Crystal & Case & Theory & Remark & Length of the Cl–Sn bond [Å] & Length of the Cl-Ti bond to the substrate [Å] & Height z (z = 0 at the top heavy atom of the adsorbate-free surface) [Å] \\
\hline
bare C54-TiSi2(001) & Cl atom (in Cl2Sn; bonded to Sn, and to Ti of the surface; one of 2 alike) of reacted SnCl4 (split into Cl2Sn (on Si and Ti) and 2 × Cl (on Ti)), coverage 0.64 per nm² & r2SCAN+rVV10 & the thin slab distorts; the surface is metastable, as it has a lower form; other products may be lower & 2.81 & 2.34 & 2.3 \\